DFT results

[PBE] ordered Ga0.375Al0.625N in No. 156, P3m1 order with 12% unlike pairs (remark: doubtful: it includes the strain energy of another functional's geometry): heat of formation = -1.17 eV per atom
[r2SCAN+rVV10] cubic AlV2O4, started as Fd-3m: heat of formation = -2.85 eV per atom
[MACE-MPA-0 (machine-learned potential)] V2SiN2S2 in No. 187: heat of formation = -0.77 eV per atom
[SevenNet-0+D3(BJ) (machine-learned potential)] SbGaSe2Te in No. 160: heat of formation = -0.30 eV per atom
[SevenNet-0 (machine-learned potential)] Ca2SiO4 in No. 164: heat of formation = -2.98 eV per atom [experiment: Ca2SiO4 (monoclinic, P21/c): formation enthalpy = -3.3391 eV/atom (298 K)]
[PBEsol] Li6S2HBr in No. 5: heat of formation = -1.10 eV per atom
[SevenNet-0 (machine-learned potential)] KYCuO3 in No. 44: heat of formation = -1.89 eV per atom
[PET-OMat-S (machine-learned potential)] In5N3As2 in No. 119: heat of formation = 0.09 eV per atom